[r²SCAN] Nb2W (I4/mmm): permittivity at 633 nm (ε1) = -2.0, permittivity at 633 nm (ε2) = 24